DFT results

At the PBEsol on HSE06 geometries level, cobalt at an interstitial site (Co$_\text{i}$) in zinc blende Si$_{0.5}$Ge$_{0.5}$ (an ordered alloy, charge 0, spin 3/2, about Td symmetry, nucleus: Si with 4 Ge at 2.40 Å, 4.61 Å from the atom with the most spin, mean of 12 alike) (remark: not a gapped ground state in this method) shows a spin-up minus spin-down electron count in the atom's Voronoi cell of 0.024 electrons.
According to r2SCAN ΔSCF on r2SCAN+rVV10 geometries, an O atom (bonded to C; O-C 1.15 Å; one of 2 alike) of intact adsorbed dicobalt hexacarbonyl tert-butylacetylene on adsorbate-free Rh (111) facet (adsorbed at a surface density of 1.01 × 10¹⁴ per cm²) (remark: not checked against measurements; partly dissociated, with a bond stretched by over 18%; at best metastable, as a reacted form is lower; a charge-transfer final state, so the main line may lie higher) has a ΔE$_{B}$(O 1s) + Φ(adsorbate-free surface), relative to gaseous Co2(CO)6(HC≡CtBu), O bonded to C of -2.25 eV and a final-state (screening) part of the O 1s shift (relative to O bonded to C in gaseous CCTBA, after adding the adsorbate-free surface's work function) of -2.10 eV.
At the r2SCAN ΔSCF on r2SCAN+rVV10 geometries level, a Cl atom (in Cl5Si2; bonded to Si, and to Hf of the surface) of reacted Si2Cl6 (split into Cl5FSi2 (with F from the slab, on Hf) and Cl (on Hf)) on amorphous HfO$_{2}$ surface with F at an areal density of 6.7 atoms/nm² (adsorbed at a surface density of 0.84 × 10¹⁴ per cm²) (remark: not checked against measurements; one small patch, and a learned potential made the glass; the surface is metastable, as it has a lower form; other products may be lower) shows a Cl 2p3/2 core-electron binding energy shift (ΔCEBE) relative to Cl bound to Si in an isolated Si$_{2}$Cl$_{6}$ molecule of 0.05 eV, an initial-state contribution to the Cl 2p3/2 core-level shift relative to Cl bonded to Si in gas-phase Si$_{2}$Cl$_{6}$ of 1.09 eV and a Cl 2p3/2 core-level shift minus its initial-state part, relative to Cl bonded to Si in gas-phase Si$_{2}$Cl$_{6}$ of -1.04 eV.
At the PBEsol on HSE06 geometries level, substitutional silver (Ag$_\text{C}$) in diamond (C) (charge -2, spin 1/2, about Cs symmetry, nucleus: Ag with 12 C at 1.90 to 2.59 Å, part of the defect, 1.91 Å from the atom with the most spin) (remark: transition-metal guests' couplings missed their lab check; the orbital term is left out, and may be large) shows an anisotropic ¹⁰⁷Ag hyperfine constant b (A$_{∥}$ = a + 2b) of -33.4 MHz.